Calculated properties

crystal & system & method & remark & transition level above valence band of In0.5Ga0.5As (+1/0) [eV] \\
\hline
V_As + H near the Al$_2$O$_3$/In$_{0.5}$Ga$_{0.5}$As(001) interface with cation termination & 7.9 Å into the In$_{0.5}$Ga$_{0.5}$As from interface 1, its upper cation-terminated (001) face against Al$_2$O$_3$ & HSE06 & one site in one model; one charge is only metastable; this method missed its lab check & -0.16 \\